At the scalar-relativistic LDA level, a free pair of neutral argon and manganese atoms (lowest state identified, atoms colliding head-on, vs. initial relative kinetic energy) (remark: not checked against measurements) shows a classical turning point at 1 eV of 2.058 Å, a classical turning point at 3 eV of 1.778 Å, a classical turning point at 10 eV of 1.477 Å, a classical turning point at 30 eV of 1.205 Å, a classical turning point at 100 eV of 0.911 Å and a classical turning point at 300 eV of 0.696 Å.

According to scalar-relativistic MP2, a free pair of neutral boron and mercury atoms (lowest state identified, atoms colliding head-on, vs. initial relative kinetic energy) (remark: not checked against measurements) has a classical turning point at 1 eV of 1.771 Å, a classical turning point at 3 eV of 1.596 Å, a classical turning point at 10 eV of 1.359 Å, a classical turning point at 30 eV of 1.116 Å, a classical turning point at 100 eV of 0.858 Å and a classical turning point at 300 eV of 0.645 Å.

According to scalar-relativistic ωB97M-V, a free pair of neutral boron and hafnium atoms (lowest state identified, atoms colliding head-on, vs. initial relative kinetic energy) (remark: not checked against measurements) has a classical turning point at 1000 eV of 0.4119 Å and a classical turning point at 3000 eV of 0.2686 Å.

At the scalar-relativistic ωB97M-V level, a free pair of neutral palladium and indium atoms (lowest state identified, atoms colliding head-on, vs. initial relative kinetic energy) (remark: not checked against measurements) shows a classical turning point at 1000 eV of 0.709 Å and a classical turning point at 3000 eV of 0.512 Å.